Simulation summary

At the r2SCAN level, SrZnCmRuO6 (Pc) shows a conduction-band density-of-states effective mass of 4.6 m0, a conduction band effective density of states Nc at 300 K of 2.4e+20 cm⁻³, an energy of the next same-spin conduction band above the lowest conduction band of 0.00 eV, a hole effective mass of 9.4 m0, a m*_DOS,h of 12 m0 and an effective DOS Nv (T = 300 K) of 1.1e+21 cm⁻³.